According to r2SCAN, BrTa₂ (C2/m, #12) has a formation energy of 0.12 eV/atom. According to PET-OMat-S (machine-learned potential), HfNZr (Cmmm, #65) has a formation energy of -1.30 eV/atom. At the PBEsol level, Fe2CoPt (Cmcm) shows a formation energy of -0.04 eV/atom. At the PET-OMAD-S (machine-learned potential) level, Ge₂NbSi₂W (Amm2, #38) shows a formation energy of -0.34 eV/atom. According to r2SCAN, As₃Ga₂In (Pm, #6) (50% unlike-species pairs, Pm ordering) has a formation energy of -0.41 eV/atom. According to AM05, ordered NaMnP₀.₅As₀.₅ (P4mm, #99) (FM spin arrangement) (remark: doubtful: it includes the strain energy of another functional's geometry) has a formation energy of -0.33 eV/atom. According to PBEsol, WP (P63mc) has a formation energy of 0.06 eV/atom. At the r2SCAN level, Zr6CN5 (P2/m) shows a formation energy of -1.86 eV/atom. At the PBE level, Al₃BiSb₂ (I4̄m2, #119) shows a formation energy of -0.08 eV/atom. According to revPBE, NbO₈Ti₂V (Cmm2, #35) (remark: doubtful: it includes the strain energy of another functional's geometry) has a formation energy of -2.75 eV/atom. At the PBE+U level, SrAgMnF6 (C2/c) shows a formation energy of -2.91 eV/atom. According to PBE, Pb4C3Ge (Cm) has a formation energy of 0.77 eV/atom. According to LDA, GeSb₃Te₇Y (P3m1, #156) (remark: doubtful: it includes the strain energy of another functional's geometry) has a formation energy of -0.35 eV/atom. At the r2SCAN level, BiNaTe₂ (Fdd2, #43) shows a formation energy of -0.62 eV/atom. At the PBE+D3 level, Sr3PbF8 (Cmmm) (remark: doubtful: it includes the strain energy of another functional's geometry) shows a formation energy of -3.58 eV/atom. According to PBE, N₆TaV₅ (P6̄m2, #187) has a formation energy of -1.09 eV/atom.